orthorhombic ScAuZn [Cmcm, orthorhombic] by PET-OMat-S (machine-learned potential) => V/N 18 Å³/atom
ZnSnO2 [I4mm] by DFT-PBEsol => V/N 16 Å³/atom
orthorhombic In3Sn [Cmmm, orthorhombic], biaxially strained by +0.75% in the (010) plane by DFT (LDA) => V/N 25 Å³/atom
monoclinic Ti5S8 [C2/m, monoclinic], biaxially strained by -1.2% in the (001) plane by DFT-PBEsol => V/N 17 Å³/atom